Calculations on K₂Pu₃O₈(TeO₃)₂ (P1̄, #2) with DFT (r2SCAN) yield a formation energy of -2.24 eV/atom. Calculations on the cadmium beryllium oxide CdBeO₂ (Pna2₁, #33) with DFT (r2SCAN) yield a formation energy of -2.03 eV/atom. With r²SCAN+rVV10, we obtain for Rb₄OI₂ (I4/mmm, #139) a formation energy of -1.50 eV/atom. Calculations on the rubidium mercury scandium chloride RbHgScCl₆ (P3̄1c, #163) with r²SCAN+rVV10 yield a formation energy of -1.90 eV/atom. Calculations on Co3Ti(PO4)4 (Pm) with r²SCAN+U yield a formation energy of -2.21 eV/atom. With DFT (r2SCAN), we obtain for CoSbP (Pbca) a formation energy of -0.30 eV/atom. Calculations on the cesium radium zinc fluoride Cs₂RaZn₃F₁₂ (R3̄m, #166) with DFT (r2SCAN) yield a formation energy of -2.70 eV/atom. Calculations on ZnPSeS₂ (C2/m, #12) with r²SCAN+rVV10 yield a formation energy of -0.48 eV/atom. Calculations on TiNiCuZn intermetallic (F4̄3m, #216) with DFT (r2SCAN) yield a formation energy of -0.28 eV/atom. With r²SCAN+rVV10, we obtain for Mg(BC4N4)2·6H2O (P-1) a formation energy of -0.49 eV/atom. Calculations on Sc₃SBr₄Cl₃ (P3m1, #156) with r²SCAN+rVV10 yield a formation energy of -2.17 eV/atom. Calculations on YZr₂Al₆ intermetallic (P6/mmm, #191) with DFT (r2SCAN) yield a formation energy of -0.49 eV/atom. With r²SCAN+U, we obtain for Sr₂YNi₂GaO₇ (Ima2, #46) a formation energy of -2.49 eV/atom. With r²SCAN+rVV10, we obtain for the cobalt gold tantalum selenide Co₂AuTa₄Se₁₂ (C2/m, #12) a formation energy of -0.71 eV/atom. With DFT (r2SCAN), we obtain for the potassium thallium iridium oxide K₂Tl₂IrO₆ (C2/m, #12) a formation energy of -1.14 eV/atom. Calculations on Ca₂MgPt₄Sn₃ intermetallic (P4̄m2, #115) with DFT (r2SCAN) yield a formation energy of -0.83 eV/atom.